Calculated properties

According to PBEsol, the (110) AuPtCaSr surface in F-43m (7.6 Å thick film) has a γ_surf of 0.69 J m⁻².

At the PBEsol level, Lu2MoO6 in I-42m shows a calculated minimum direct energy gap of 3.541 eV.

According to r2SCAN-L, a Li-for-Cu substitution in Zn5CuNi2 in I4/mmm (1 out of 4) has a near-Fermi-level density of states (DOS, window half-width ≈ 0.4 eV) of 0.395 states/eV per atom.

At the DD-RSH-CAM level, a neutral vacant Li site (site 2 of 3) in VLi3OF5 in P1 (30-atom supercell) (remark: doubtful) shows a calculated widest gap in the density of states around EF of 5.473 eV.